Computed values

GeTi3O8 [Pmmm] by DFT (PBEsol) → effective mass of electrons 0.61 mₑ